[r2SCAN+rVV10] GaN with 41.7% cation-site Lu doping in the layered-hexagonal (h-BN-type) phase, layers held planar, stress-free, one quasi-random Ga28Lu20N48 cell (remark: not checked against measurements): unit-cell edge length a = 3.571 Å, unit-cell dimension along the c axis = 4.670 Å
[HSE06 on r2SCAN geometries] a-InGaZnO4 model prepared by cooling at 270 K/ps, In atom (bonded to 6 O at 2.08 to 2.37 Å), defect-free, quenched sample 6 (remark: such values missed their lab check, which had only other elements; a learned potential made the glass): ¹¹⁵In quadrupole coupling C_Q (eQV_zz/h) = 219 MHz
[transition-state theory on rev-vdW-DF2//r2SCAN+rVV10] amorphous Al2O3 with 7.2 OH per nm², carrying the product of O-H* + WF6 → O-WF5* + HF, reaction WF5* + H2 → WHF4* + HF, 1.11 nm² cell, gas at 10 Pa (remark: not checked against measurements; one patch of a glass that a learned potential made; the precursor's own reaction is doubtful; the slab has a lower form): Arrhenius activation energy at 250 °C, relative to the adsorbed state = 1.69 eV, decadic logarithm of the rate coefficient in s⁻¹ for reaction out of the adsorbed state at 250 °C = -5.3, log10 k_r (reverse reaction, k_r in s⁻¹) at 250 °C = 5.6, Arrhenius-form activation energy for release of the gaseous product from the surface at 250 °C = 0.74 eV, log10 of the first-order rate constant for desorption of the gaseous product in s⁻¹ at 250 °C = 8.7, base-10 logarithm of the reactive sticking coefficient, 250 °C = -18.9
[HSE] beta-Si3N4 (P6_3/m), gold interstitial defect, charge 0, spin 1/2, about C3h symmetry, nucleus: N with 3 Si at 1.75 to 1.77 Å, 2.54 Å from the atom with the most spin, mean of 3 alike: principal component of A(¹⁴N) with the smallest absolute value = 7.32 MHz, ¹⁴N principal hyperfine coupling constant (middle by magnitude) = 7.41 MHz, principal ¹⁴N hyperfine coupling constant of largest magnitude = 20.8 MHz, core polarisation term of the ¹⁴N isotropic HFCC = -4.38 MHz
[ωB97M-V//ωB97X-D3(BJ)] gaseous Zr(NEtMe)4, name: tetrakis(ethylmethylamido)zirconium (TEMAZ): weight of N-centered 2p orbitals in the vertical-ionization hole orbital = 76 %, weight of H-centered 1s orbitals in the vertical-ionization hole orbital = 13 %, weight of C-centered 2p orbitals in the vertical-ionization hole orbital = 6 %, root-mean-square radius of the orbital emptied on vertical ionisation = 2.2 Å
[harmonic transition-state theory on r2SCAN+rVV10//rev-vdW-DF2] surface reaction SiH3SiH2(a) → SiH3(a) + SiH2(a) on ZrSi2(021) terminated by Si (cell with c < a < b) (remark: the same calculation in rev-vdW-DF2 missed its lab check on barriers): log10 of the rate constant of the forward reaction in s⁻¹ at 200 °C = 7.7, log10 of the rate constant of the forward reaction in s⁻¹ at 300 °C = 8.6, log10 of the rate constant of the forward reaction in s⁻¹ at 400 °C = 9.2, log10(k_rev/s⁻¹) at 300 °C, per site at unit coverages = 0.9
[r²SCAN] β-Ga2O3 (C2/m), Be on Ga's site next to C on O's site, charge +3, at a 6-fold site of Ga and a 4-fold site of O, C1 but nearly Cs symmetry, atom: the defect's C, with 2 O and 1 Ga as neighbours: single-atom spring constant k_max along the stiffest direction with all other atoms clamped = 56.4 eV/Å², intermediate principal value of the onsite force-constant tensor Φ_ii (all other atoms clamped) = 45.9 eV/Å², smallest eigenvalue of the on-site force-constant matrix with all other atoms held fixed = 11.9 eV/Å²
[GGA-PBEsol] wurtzite AlN with C on 2.08% of the anion sites and O on 2.08% of the anion sites, stress-free, Al48CN46O cell: basal-plane static dielectric constant at fixed strain = 8.26, static dielectric constant along c at fixed strain = 10.42
[a collision-limit estimate on PBE0-D3(BJ)] gas-phase reaction BiHMe2 → BiMe2 + H (remark: not checked against measurements): log10(k∞,max/s⁻¹) at 200 °C = -10.1, log10(k∞,max/s⁻¹) at 300 °C = -5.5, log10(k∞,max/s⁻¹) at 400 °C = -2.2
[RPBE] a Ga dangling bond (backed by two As and one O) near the interface of Al2O3 on Ga-terminated GaAs(001), 0.5 Å into the GaAs from interface 2, the lower cation-terminated (001) face of GaAs against Al2O3, total charge 0, reaction: Ga• + H2O → Ga-OH + H (remark: one path at one site in one model; the released atom ends up bonded, not free; the products have a lower arrangement; not checked against measurements): E_TS − E_FS = 0.30 eV
[r2SCAN ΔSCF] Si, tin–tellurium complex (Sn_Si–Te_Si), charge +2, atom: Si with 3 Si at 2.34 to 2.35 Å and 1 Te at 2.60 Å, 2.6 Å from the defect (remark: such values missed their lab check; one k-point can split like atoms by about 0.3 eV; the frozen core may make Si's shifts 10 to 20% too large): Si 2p core-electron binding energy shift (ΔCEBE) relative to the pristine lattice = 1.26 eV, initial-state term of ΔE_B(Si 2p) (defective minus perfect crystal) = 1.30 eV, ΔE_B(Si 2p) due to final-state effects (vs. the pristine host) = -0.04 eV
[ωB97M-V with measured sublimation enthalpies and rev-vdW-DF2's formation energy of the solid] reaction Ti(C6H6)2(g) + 3 SiH3Cl(g) → TiSi2(s) + 2 C6H6(g) + SiHCl3(g) + 4 H2(g) (remark: this method missed its lab check): Δ_rH(298 K) = -2.97 eV
[r2SCAN ΔSCF on r2SCAN+rVV10 geometries] Ru(0001), with a quarter layer of O in hcp hollows (2×2), C atom (bonded to 3 H and C; one of 2 alike) of intact adsorbed acetone, coverage 0.99 per nm² (remark: not checked against measurements): core-level C 1s binding-energy shift (relative to C bonded to 3 H and C in gaseous acetone, after adding the adsorbate-free surface's work function) = -0.93 eV, initial-state part of the C 1s shift (relative to C bonded to 3 H and C in gaseous acetone, after adding the adsorbate-free surface's work function) = 1.35 eV, final-state (screening) part of the C 1s shift (relative to C bonded to 3 H and C in gaseous acetone, after adding the adsorbate-free surface's work function) = -2.28 eV
[HSE06 on r2SCAN geometries] ZnO (P63mc) with H on 2.78% of the O sites (1.2×10²¹ cm⁻³), periodic array of neutral dopants, at the undoped r2SCAN lattice, site symmetry 3m, no spin-orbit coupling (remark: this method missed its lab check; another form is close in energy, and other methods may prefer it): theoretical host band gap change from the same number of free electrons alone (jellium countercharge, no dopant atoms) = -0.136 eV, optical band gap widening (undoped host, same electron concentration, jellium background) = 1.223 eV, optical effective mass of the undoped host with the same number of electrons added in a jellium background = 0.437 m_0, unscreened plasma energy ħω_p of the undoped host at the same electron density in jellium = 1.93 eV
[scalar-relativistic Hartree-Fock] isolated neutral In–Ir atom pair, lowest electronic state found, head-on collision, by centre-of-mass energy (remark: not checked against measurements; lacks spin-orbit coupling, which matters here): classical turning point at 1 eV = 2.191 Å, classical turning point at 3 eV = 2.033 Å, classical turning point at 10 eV = 1.799 Å, classical turning point at 30 eV = 1.550 Å, classical turning point at 100 eV = 1.257 Å
[TASK on r2SCAN geometries] Ge-substituted GaN (P63mc, N-site dopant fraction 1.39%, dopant density 6.1×10²⁰ cm⁻³), periodic array of neutral dopants, at the undoped r2SCAN lattice, no spin-orbit coupling (remark: not checked against measurements): theoretical mean energy of the majority-spin Ge p level in the gap (above the valence band edge) = 0.79 eV, theoretical bottom of the majority-spin Ge p level in the gap (above the valence band edge) = 0.71 eV, theoretical top of the majority-spin Ge p level in the gap (above the valence band edge) = 0.87 eV, in-gap Ge p-level filling (majority spin) = 100 %, share on Ge of the majority-spin Ge p level in the gap = 29 %
[r2SCAN with HSE06 band edges] 4H-SiC (P6_3mc), niobium atom occupying a silicon lattice site, on the 2a site with 4 C neighbours at a mean 1.88 Å, in the growth that favours it most, with chemical potentials relative to the elements of -1.28 eV for Nb and -0.59 eV for Si (remark: not checked against measurements): energy of formation for net charge +1 with the electron chemical potential at the VBM = 1.70 eV, energy of formation for net charge 0 with the electron chemical potential at the VBM = 3.96 eV, energy of formation for net charge -1 with the electron chemical potential at the VBM = 6.85 eV, energy of defect formation with the Fermi level at the gap centre = 3.27 eV
[RPBE] single Co adatom on fcc Co(100): nearest-neighbor Co distance at the lowest-energy site = 2.34 Å, height above the topmost atom of the clean surface at the most stable adsorption site = 1.52 Å, Bader charge at the lowest-energy site = -0.02 e, absolute Hirshfeld spin moment of the adatom at its most stable site = 2.09 Bohr magnetons
[r²SCAN] AlN, vacancy–hydrogen complex (V_Al–H_i), in its lowest form at each charge (remark: not checked against measurements): lowest principal value of the defect elastic dipole, q = -1, Fermi energy at the valence-band maximum (expansion positive) = -4.6 eV, intermediate principal value of the force dipole tensor (elastic dipole, positive for dilation of the crystal) in the -1 charge state, E_F at the valence band top = 8.0 eV, largest principal value of the elastic dipole tensor in charge state -1 with the Fermi level at the VBM (positive for lattice expansion) = 9.7 eV
[DD-RSH-CAM] rhombohedral AlF3, nickel interstitial defect (remark: a lower state may be missing; less sure for a partly filled d or f shell; the carriers may be the host's own; a charge may not be stable; the host's gap may be too wide; the guest may have taken a host atom's site; this method missed its lab check): (+3/+2) charge transition level above the VBM = 2.01 eV, (+3/+2) charge transition level below the CBM = 13.51 eV
[PBEsol ΔSCF on r2SCAN+rVV10 geometries] amorphous HfO2 with 6.7 OH per nm², surface Hf atom (bonded to 6 O, and to O of the adsorbate; 3.1 Å below the adsorbate-free surface's top heavy atom) beside the adsorbed product of the step O-HfCl3* + H2O → O-HfCl2(OH)* + HCl (earlier: HfCl4 binds at O-H and loses Cl as HCl), coverage 0.84 per nm² (remark: its lab check passed, but had no case like this; one small patch, and a learned potential made the glass; the product may have lower forms; less sure for a transition metal in a compound): Hf 4f7/2 chemical shift referenced to the substrate's own Hf 4f7/2 line = 0.55 eV
[r2SCAN-D4/SMD//B3LYP-D4 with no outer waters] aqueous conversion of [PbF(OH)(H2O)2] (seesaw, singlet) to [PbF(OH)(H2O)] (trigonal pyramidal, singlet), balanced by liquid water (remark: not checked against measurements): Gibbs energy change under standard-state conditions at 25 °C = -3.7 kJ/mol
[harmonic transition-state theory on rev-vdW-DF2] elementary step CF3C(O)2CHC(CF3)O* + * → CHC(CF3)O* + CF3C(O)O* on Rh(111) (remark: this method missed its lab check on barriers): log10 of the rate constant of the forward reaction in s⁻¹ at 200 °C = 9.6, log10 of the rate constant of the forward reaction in s⁻¹ at 300 °C = 10.3, log10 of the rate constant of the forward reaction in s⁻¹ at 400 °C = 10.8, log10(k_rev/s⁻¹) at 300 °C, per site at unit coverages = 0.3
[harmonic transition-state theory on r2SCAN+rVV10//rev-vdW-DF2] reaction CH3C(CH2)N* + O* → CH3C(CH)N* + OH* on the Ni(111) surface (remark: the same calculation in rev-vdW-DF2 missed its lab check on barriers): log10 of the forward rate constant in site⁻¹ s⁻¹ at 200 °C and unit coverages = 3.9, log10 of the forward rate constant in site⁻¹ s⁻¹ at 300 °C and unit coverages = 5.5, log10 of the forward rate constant in site⁻¹ s⁻¹ at 400 °C and unit coverages = 6.7, log10(k_rev/s⁻¹) at 300 °C, per site at unit coverages = 4.5